Calculated properties

At the GGA-PBEsol level, Cd2HgS2Se (I-4m2) shows a lowest zone-center optical phonon frequency (negative if imaginary) of 33.22 cm-1, a mean phonon thermal conductivity κph at a temperature of 300 K of 1.999 W/(m K), a lattice thermal conductivity perpendicular to the c axis at room temperature of 2.365 W/(m K) and an average lattice thermal conductivity of the isotopically pure crystal at room temperature of 2.021 W/(m K).

According to r²SCAN, rock-salt TiC (biaxial ε∥ = -0.8%, (110) plane) has a lowest zone-center optical phonon frequency (negative if imaginary) of 509.7 cm-1.

According to PET-OMAD-S (machine-learned potential), scheelite-type NaO4I (I41/a) has a lowest zone-center optical phonon frequency (negative if imaginary) of 78.24 cm-1.

According to MACE-MPA-0 (machine-learned potential), Ru2IrNi (P3m1) has a lowest zone-center optical phonon frequency (negative if imaginary) of 97.59 cm-1.